Computed values

Task: estimate the dielectric-dependent range-separated hybrid r²SCAN result for chromium atom replacing molybdenum in a free-standing 2H-MoSe2 monolayer (remark: such values missed their lab check).
Answer: E(1+/0) - E_VBM 0.11 eV, E_CBM - E(1+/0) 2.32 eV, defect level ε(+1/0) with respect to the vacuum level -5.87 eV, E(0/1-) - E_VBM 1.80 eV, E_CBM - E(0/1-) 0.63 eV and defect level ε(0/-1) with respect to the vacuum level -4.18 eV